Simulation summary

amorphous In-Ga oxide (In:Ga = 3:1), In atom (bonded to 5 O; to 6 O without the defect; 3.92 Å from the defect) at interstitial H (charge -1; as a hydroxyl; nearest metals In at 2.4 Å, In at 2.6 Å, In at 2.8 Å, In at 2.8 Å and In at 3.5 Å) | LAK on r2SCAN geometries (remark: such values missed their lab check, which had only other elements; a learned potential made the glass; it may ionize in a larger cell; metals trap two of the electrons, and in HSE06 such forms are almost never as stable as charge +1; includes a lasting rearrangement of the glass) | ¹¹⁵In NQCC (C_Q): -262 MHz
amorphous In-Ga-Zn oxide (In:Ga:Zn = 3:1:1), In atom (bonded to 5 O; 3.31 Å from the defect) at interstitial H (charge -1; as H on metal; nearest metals In at 1.8 Å, In at 1.9 Å, In at 3.1 Å, In at 3.3 Å and Ga at 3.4 Å) | HSE06 on r2SCAN geometries (remark: such values missed their lab check, which had only other elements; a learned potential made the glass; usually not the lowest form at this charge) | ¹¹⁵In NQCC (C_Q): 243 MHz
a-InZnO (In:Zn = 1:1), In atom (bonded to 6 O; 3.57 Å from the defect) at an O vacancy holding one H (charge -1; as H on metal; the missing O was bonded to 1 In and 2 Zn; nearest metals Zn at 1.7 Å, In at 1.9 Å, Zn at 2.0 Å, Zn at 3.1 Å and Zn at 3.4 Å) | HSE06 on r2SCAN geometries (remark: such values missed their lab check, which had only other elements; a learned potential made the glass; it may ionize in a larger cell; metals trap two of the electrons, and in HSE06 such forms are almost never as stable as charge +1) | ¹¹⁵In NQCC (C_Q): 66 MHz
a-InZnO (In:Zn = 2:1), In atom (bonded to 5 O; 3.74 Å from the defect) at an O vacancy (charge 0; the missing O was bonded to 3 In and 1 Zn; nearest metals In at 1.6 Å, Zn at 1.8 Å, In at 2.0 Å, In at 2.9 Å and In at 3.7 Å) | r2SCAN (remark: such values missed their lab check, which had only other elements; a learned potential made the glass; includes a lasting rearrangement of the glass; the sign means little, as η is near 1) | ¹¹⁵In NQCC (C_Q): -202 MHz | electric field gradient asymmetry parameter: 0.90
a-InGaO (In:Ga = 2:1), In atom (bonded to 4 O and 1 H; to 5 O without the defect; 1.84 Å from the defect) at an O vacancy holding one H (charge +1; as H on metal; the missing O was bonded to 2 In and 1 Ga; nearest metals In at 1.9 Å, Ga at 2.0 Å, In at 2.5 Å, In at 3.4 Å and In at 3.4 Å) | r2SCAN (remark: such values missed their lab check, which had only other elements; a learned potential made the glass) | ¹¹⁵In NQCC (C_Q): -282 MHz | electric field gradient asymmetry parameter: 0.82
amorphous In-Zn oxide (In:Zn = 1:2), In atom (bonded to 6 O; 3.56 Å from the defect) at an O vacancy (charge +2; the missing O was bonded to 4 Zn; nearest metals Zn at 2.0 Å, Zn at 2.1 Å, Zn at 2.3 Å, Zn at 2.5 Å and Zn at 3.5 Å) | HSE06 on r2SCAN geometries (remark: such values missed their lab check, which had only other elements; a learned potential made the glass; includes a lasting rearrangement of the glass) | ¹¹⁵In NQCC (C_Q): -234 MHz
amorphous indium gallium zinc oxide with an atomic ratio of In:Ga:Zn = 10:1:1, In atom (bonded to 6 O at 2.10 to 2.24 Å), quenched sample no. 7, free of defects | r2SCAN with semicore states (remark: such values missed their lab check, which had only other elements; a learned potential made the glass) | ¹¹⁵In NQCC (C_Q): 256 MHz
a-InGaO (In:Ga = 1:1), In atom (bonded to 5 O; 3.27 Å from the defect) at an O vacancy holding two H (charge 0; as two H on metals; the missing O was bonded to 2 In and 2 Ga; nearest metals Ga at 2.2 Å, Ga at 2.2 Å, In at 2.3 Å, In at 2.8 Å and In at 3.4 Å) | LAK on r2SCAN geometries (remark: such values missed their lab check, which had only other elements; a learned potential made the glass) | ¹¹⁵In NQCC (C_Q): -81 MHz
a-InGaO (In:Ga = 1:2), In atom (bonded to 5 O; 3.59 Å from the defect) at an O vacancy (charge +2; the missing O was bonded to 2 Ga; nearest metals Ga at 2.2 Å, Ga at 2.7 Å, Ga at 2.9 Å, In at 3.4 Å and In at 3.5 Å) | HSE06 on r2SCAN geometries (remark: such values missed their lab check, which had only other elements; a learned potential made the glass; the sign means little, as η is near 1) | ¹¹⁵In NQCC (C_Q): 215 MHz
amorphous indium gallium zinc oxide with an atomic ratio of In:Ga:Zn = 2:1:3, In atom (bonded to 6 O; 2.75 Å from the defect) at interstitial H (charge -1; as a hydroxyl; nearest metals Zn at 2.5 Å, In at 2.5 Å, Zn at 2.5 Å, Zn at 2.6 Å and In at 2.7 Å) | HSE06 on r2SCAN geometries (remark: such values missed their lab check, which had only other elements; a learned potential made the glass; it may ionize in a larger cell; metals trap two of the electrons, and in HSE06 such forms are almost never as stable as charge +1; the sign means little, as η is near 1) | ¹¹⁵In NQCC (C_Q): 223 MHz
amorphous In$_{2}$O$_{3}$ (a-In$_{2}$O$_{3}$), In atom (bonded to 4 O; 2.94 Å from the defect) at interstitial H (charge +1; as a hydroxyl; nearest metals In at 2.4 Å, In at 2.7 Å, In at 2.8 Å, In at 2.9 Å and In at 3.7 Å) | LAK on r2SCAN geometries (remark: such values missed their lab check, which had only other elements; a learned potential made the glass) | ¹¹⁵In NQCC (C_Q): 219 MHz
amorphous In-Zn oxide (In:Zn = 5:1), In atom (bonded to 5 O at 2.09 to 2.21 Å), defect-free, quenched sample 6 | LAK on r2SCAN geometries (remark: such values missed their lab check, which had only other elements; a learned potential made the glass; the sign means little, as η is near 1) | ¹¹⁵In NQCC (C_Q): 154 MHz
amorphous indium gallium zinc oxide with an atomic ratio of In:Ga:Zn = 2:1:1, In atom (bonded to 6 O at 2.07 to 2.23 Å) (the higher in coupling of 2 such), quenched sample no. 8, free of defects | r2SCAN with semicore states (remark: such values missed their lab check, which had only other elements; a learned potential made the glass; the sign means little, as η is near 1) | ¹¹⁵In NQCC (C_Q): 138 MHz
amorphous InGaZnO$_{4}$ (a-InGaZnO$_{4}$), In atom (with a share of the trapped electrons; neighbours O at 2.12, 2.13, 2.21 and 2.27 Å; nearest metal In at 2.83 Å; 1.78 Å from the defect) at an O vacancy with one H 3.5 Å away (charge -1; as H on metal; the missing O was bonded to 3 In and 1 Ga; the metals nearest to the vacant site are In at 1.6 Å, In at 1.8 Å, In at 2.2 Å, Zn at 3.5 Å and Ga at 3.6 Å) | HSE06 on r2SCAN geometries (remark: such values missed their lab check, which had only other elements; a learned potential made the glass; metals trap two of the electrons, and in HSE06 such forms are almost never as stable as charge +1) | ¹¹⁵In NQCC (C_Q): -139 MHz | electric field gradient asymmetry parameter: 0.72
amorphous In-Ga-Zn oxide (In:Ga:Zn = 3:2:1), In atom (bonded to 4 O; 3.84 Å from the defect) at interstitial H (charge -1; as H on metal; nearest metals In at 1.8 Å, In at 2.2 Å, Ga at 3.0 Å, Zn at 3.6 Å and In at 3.7 Å) | LAK on r2SCAN geometries (remark: such values missed their lab check, which had only other elements; a learned potential made the glass; usually not the lowest form at this charge; includes a lasting rearrangement of the glass) | ¹¹⁵In NQCC (C_Q): -175 MHz
amorphous In-Ga-Zn oxide (In:Ga:Zn = 5:1:3), In atom (bonded to 6 O; 3.48 Å from the defect) at an O vacancy (charge +2; the missing O was bonded to 2 In and 2 Zn; nearest metals Zn at 2.4 Å, In at 2.6 Å, Zn at 2.6 Å, In at 2.7 Å and In at 3.3 Å) | LAK on r2SCAN geometries (remark: such values missed their lab check, which had only other elements; a learned potential made the glass; includes a lasting rearrangement of the glass) | ¹¹⁵In NQCC (C_Q): -181 MHz
amorphous In-Zn oxide (In:Zn = 1:5), In atom (bonded to 5 O and 1 H; to 6 O without the defect; 2.27 Å from the defect) at an O vacancy holding one H (charge -1; as H on metal; the missing O was bonded to 1 In and 3 Zn; nearest metals Zn at 1.9 Å, Zn at 2.0 Å, Zn at 2.1 Å, In at 2.6 Å and Zn at 3.1 Å) | HSE06 on r2SCAN geometries (remark: such values missed their lab check, which had only other elements; a learned potential made the glass; metals trap two of the electrons, and in HSE06 such forms are almost never as stable as charge +1) | ¹¹⁵In NQCC (C_Q): 233 MHz
a-InGaO (In:Ga = 1:5), In atom (bonded to 4 O; to 5 O without the defect; 3.70 Å from the defect) at an O vacancy with two H 4.0 and 5.8 Å away (charge +2; as one H on metal and a hydroxyl; the missing O was bonded to 3 Ga; the metals nearest to the vacant site are Ga at 2.1 Å, Ga at 2.2 Å, Ga at 2.6 Å, Ga at 2.8 Å and Ga at 3.0 Å) | r2SCAN (remark: such values missed their lab check, which had only other elements; a learned potential made the glass; includes a lasting rearrangement of the glass) | ¹¹⁵In NQCC (C_Q): 192 MHz | electric field gradient asymmetry parameter: 0.63
amorphous indium gallium zinc oxide with an atomic ratio of In:Ga:Zn = 4:1:1, In atom (bonded to 6 O at 2.09 to 2.45 Å), quenched sample no. 5, free of defects | r2SCAN with semicore states (remark: such values missed their lab check, which had only other elements; a learned potential made the glass) | ¹¹⁵In NQCC (C_Q): -228 MHz
amorphous indium gallium zinc oxide with an atomic ratio of In:Ga:Zn = 1:4:1, In atom (bonded to 4 O; 3.81 Å from the defect) at an O vacancy holding one H (charge -1; as H on metal; the missing O was bonded to 3 Ga; nearest metals Ga at 1.5 Å, Ga at 2.1 Å, Ga at 2.4 Å, Ga at 3.7 Å and Ga at 3.8 Å) | r2SCAN (remark: such values missed their lab check, which had only other elements; a learned potential made the glass; metals trap two of the electrons, and in HSE06 such forms are almost never as stable as charge +1) | ¹¹⁵In NQCC (C_Q): 166 MHz | electric field gradient asymmetry parameter: 0.75